XeC2O4F2 (space group C2/m), at 6 GPa; SCAN+rVV10 (remark: doubtful); hole mass (harmonic mean over directions) 2.664 m_e
Cd3Be2STe4 (space group Cm); GGA-PBEsol (remark: doubtful); hole mass (harmonic mean over directions) 0.272 m_e
C₁₆F₈I₂ (space group P2₁/c), P = 8 GPa; rVV10; hole mass (harmonic mean over directions) 1.526 m_e
zircon-type LuO₄V, +1% axial strain along [110] at fixed cross-section; GGA-PBEsol (remark: doubtful); hole mass (harmonic mean over directions) 6.655 m_e
As₄SSc₄Zn (space group R3m), uniaxial strain ε = -0.5% along [112̄0]; GGA-PBEsol (remark: doubtful); hole mass (harmonic mean over directions) 1.927 m_e
Cd₂GeN₄Si (space group I4̄2m), (001) in-plane biaxial strain of +1.5%; MS-B86bl; hole mass (harmonic mean over directions) 1.533 m_e
Al2SeS, sheet; GGA-PBEsol; hole mass (harmonic mean over directions) 2.458 m_e
KMg4PAs2 (space group P4/mmm), at 3 GPa; TASK (remark: doubtful); hole mass (harmonic mean over directions) 0.629 m_e
C₃H₉ClSi (space group P2₁/m), P = 8 GPa; TM; hole mass (harmonic mean over directions) 1.335 m_e
delafossite AgAlO₂ (space group R3̄m), uniaxial strain ε = +1.5% along [112̄0]; GGA-PBEsol (remark: doubtful); hole mass (harmonic mean over directions) 1.115 m_e
BrNTi (space group R3̄m), (0001) in-plane biaxial strain of +1.5%; r2SCAN+rVV10; hole mass (harmonic mean over directions) 1.380 m_e
As₃Ga₅NP (space group Imm2); r²SCAN; hole mass (harmonic mean over directions) 0.132 m_e
BeSe (space group P6₃/mmc), P = 6 GPa; GGA-PBEsol; hole mass (harmonic mean over directions) 0.391 m_e
Ga5N3As2 (space group C2); r²SCAN; hole mass (harmonic mean over directions) 0.231 m_e
SSeW (space group P3m1), (0001) in-plane biaxial strain of +0.75%; GFN1-xTB (tight binding) (remark: doubtful: it relaxed to a cell whose proportions differ from the given one's by over 8%); hole mass (harmonic mean over directions) 0.748 m_e; energy relative to the unstrained cell 1.396 meV/atom; mean in-plane stress, positive in tension 1.641 GPa
As₄S₃Se₂ (space group C2/c); MGGAC (remark: doubtful); hole mass (harmonic mean over directions) 0.629 m_e